[hybrid DFT (HSE06)] TaV2MoS6 (space group R3, #146), at p = 5 GPa: density of states within about 0.2 eV of the Fermi level = 0.462 states/eV per atom
[hybrid DFT (HSE06)] AgAu2InSb2 (space group P-4m2, #115): density of states within about 0.2 eV of the Fermi level = 0.283 states/eV per atom
[HSEsol] Ti2ZrVGe2 (space group P-4m2, #115), (001)-plane biaxial strain: -0.5%: density of states within about 0.2 eV of the Fermi level = 0.631 states/eV per atom
[DFT-PBEsol] Zr5Cd (space group P4/mmm, #123): density of states within about 0.2 eV of the Fermi level = 1.074 states/eV per atom, shear modulus (Hill average) = 35.48 GPa, Young's modulus (Hill average) = 94.77 GPa, elastic constant C11 = 149.0 GPa, elastic constant C12 = 53.47 GPa, elastic constant C13 = 82.11 GPa
[mBEEF] WB2 (tungsten diboride) (space group R-3m, #166): density of states within about 0.2 eV of the Fermi level = 0.286 states/eV per atom
[DFT (r2SCAN)] Pt3Au2 (space group P-3m1), +1% biaxial strain in the (11-20) plane: density of states within about 0.2 eV of the Fermi level = 0.872 states/eV per atom, energy relative to the unstrained cell = 2.694 meV/atom, mean in-plane stress, positive in tension = 2.782 GPa
[LAK] TiRhAl2 (space group P4mm, #99): density of states within about 0.2 eV of the Fermi level = 0.750 states/eV per atom, mean Fermi velocity = 2.407 10⁵ m/s
[DFT-PBEsol] CuSbS (space group C2/m, #12), at p = 3 GPa: density of states within about 0.2 eV of the Fermi level = 0.625 states/eV per atom